compound & space group & case & method & result \\
\hline
Na$_3$MoO$_4$Cl & P4/nmm & at T = 300 K & DFT (r2SCAN) & τ$_{median}$ of heat-conducting phonons 2.4 ps \\
ZnSnO$_3$ & R$\bar{3}$c & p-type conduction & HSE06 + spin-orbit coupling & thermopower S with 1e+18 carriers/cm³ at 300 K 733 μV/K; thermopower S with 1e+19 carriers/cm³ at 300 K 535 μV/K; thermopower S with 1e+20 carriers/cm³ at 300 K 337 μV/K; thermopower S with 1e+21 carriers/cm³ at 300 K 146 μV/K \\
BaAu4Sn12 & Im-3 & 197Au Mössbauer spectrum & DFT (r2SCAN) & gold quadrupole splitting Δ 0.81 mm/s; V$_{zz}$(Au) 7.60 ×10²¹ V/m²; electric field gradient asymmetry η at the gold nucleus 0.00 \\
La$_2$Cr$_2$Ge$_2$N & C2/m & - & r2SCAN + spin-orbit coupling & magnetic anisotropy energy (MAE) 0.054 meV per magnetic atom \\
WSe$_2$ & P$\bar{6}$m2 & - & HSE06 + spin-orbit coupling & intrinsic a-axis conductivity normalised by the relaxation time τ at 600 K 9.2e-06 ×10¹⁸ per Ω m s; conductivity-to-relaxation-time ratio (undoped, c direction, 600 K) 3.8e-06 ×10¹⁸ per Ω m s \\
FePd$_8$Pt$_2$ & C2/m & - & r2SCAN + spin-orbit coupling & anisotropy constant K 0.67 MJ/m³; magnetic anisotropy energy (MAE) 0.68 meV per magnetic atom; anisotropy field B$_a$ 3.5 T; κ (magnetic hardness) 1.92; upper bound on (BH)_max 45 kJ/m³ \\
Ba2Ce2O5 & C2/m & - & r2SCAN+U shifted to the HSE06 gap & refractive index at 589 nm in a direction 10° from the a axis 1.99; n$_b$(589 nm) 2.04; n at 589 nm along the indicatrix axis 45° from the crystallographic c axis 2.07 \\
SrY$_2$S$_4$ & Cmcm & p-type conduction & HSE06 + spin-orbit coupling & thermopower S with 1e+21 carriers/cm³ at 300 K 52 μV/K \\
Na$_2$MgPaTe$_4$ & P2/m & - & r2SCAN+rVV10 & V$_{zz}$(Mg) 0.52 ×10²¹ V/m²; electric field gradient asymmetry η at the magnesium nucleus 0.28; unsigned quadrupole coupling constant (QCC) of Mg 2.49 MHz; highest nuclear quadrupole resonance frequency of magnesium 0.736 MHz \\
LaGdCu$_2$O$_2$Te$_2$ & P4mm & - & r2SCAN + spin-orbit coupling & gadolinium orbital moment m$_{orb}$ for S ∥ c 0.021 μ_B; orbital magnetic moment of gadolinium with spins along [110] 0.019 μ_B \\
Sr$_2$Pt$_3$Au$_4$ & Fmmm & - & DFT (r2SCAN) & unsigned quadrupole coupling constant (QCC) of Au 287 MHz; highest nuclear quadrupole resonance frequency of gold 144 MHz \\
Ni2PdGa & P4/mmm & - & r2SCAN + spin-orbit coupling & orbital moment per Pd atom (M ∥ a) 0.008 μ_B \\